Within HSE06 hybrid DFT, LiCaAlSb₂ in P3m1, trigonal is found to have a total magnetic moment per atom of 0.00 μ_B/atom.